| compound | symmetry | method | refractive index at long wavelengths | electronic permittivity | refractive index at 589 nm | birefringence at long wavelengths | birefringence at 589 nm | Abbe number |
|---|---|---|---|---|---|---|---|---|
| Ra2OAtF | C2/m | r2SCAN+rVV10 shifted to the HSE06 gap | 1.90 | 3.62 | 1.95 | 0.034 | 0.042 | 25 |